Calculated properties

gas-phase reaction Ir(Me-amd)(chd) → Ir(chd) + Me-amd, Me-amd: N,N'-dimethylacetamidinato, chd: 1,3-cyclohexadiene / CCSD(T)//PBE0-D3(BJ) (remark: not checked against measurements; the program warned about an electronic state) / enthalpy of bond dissociation at 298 K: 497.0 kJ/mol
amorphous oxide with a metal composition of In:Ga:Zn = 2:3:1, O atom (bonded to 1 In, 1 Ga and 2 Zn; 3.52 Å from the defect) at interstitial H (charge +1; as a hydroxyl; nearest metals Ga at 2.4 Å, Ga at 2.5 Å, Ga at 2.8 Å, Ga at 2.8 Å and In at 3.2 Å) / r²SCAN (remark: such values missed their lab check; a learned potential made the glass) / NQCC C_Q for ¹⁷O: 3.16 MHz / quadrupolar asymmetry parameter ηQ: 0.89